Task: estimate the optB86b-vdW result for hafnium zirconium nitride (Hf4ZrN5) (space group I4/mmm).
Answer: N(E) within ~0.4 eV of E_F 0.306 states/eV per atom